Calculated properties

According to hybrid DFT (HSE06), KCu2TcBr8 in P-1 has a calculated least direct gap of 0.91 eV.